First-principles data

lithium metavanadate (LiVO₃) (space group P2₁/m, monoclinic) | r2SCAN+rVV10 | volume: 10.6 Å³/atom
Heusler MgNi2In (space group Fm-3m) | DFT (r2SCAN) | density: 7.44 g/cm³ | cohesive energy: 3.54 eV/atom | states at Fermi level: 0.57 per eV per atom
Ge₃As₂Te₆ (space group R-3m, rhombohedral) | r2SCAN+D4 | density: 6.29 g/cm³; vs measured: density 6.29 g/cm³ (trigonal, X-ray density)
Be₅Cl₄F₆ (space group P-4, tetragonal) | DFT (r2SCAN) | volume: 20.2 Å³/atom
Ag3SI (space group Pm-3m) | r2SCAN+rVV10 | net magnetic moment: 0.00 μB/atom
Cs3MnO4 (space group I-42m) | r2SCAN+U | volume: 23.9 Å³/atom
Sc₇ZrTi (space group Ama2, orthorhombic) | DFT-PBE | net magnetic moment: 0.00 μB/atom
Ho₂LuScS₆ (space group R3, rhombohedral) | r2SCAN+rVV10 | density: 5.26 g/cm³ | energy above competing phases: 35 meV/atom